First-principles data

| Crystal | Method | Remark | Hf–Br distance in the transition state, breaking bond [Å] | Transition-state imaginary-mode wavenumber with immobile slab atoms, sign dropped [cm-1] | Transition-state net Bader charge of the adsorbate [e] | Change in forward activation energy on including zero-point energy [eV] |
|---|---|---|---|---|---|---|
| HfBr3* → HfBr2* + Br* on Hf/N-terminated HfN(100) | rev-vdW-DF2 | the program warned about an electronic state | 3.45 | 42 | -0.83 | -0.01 |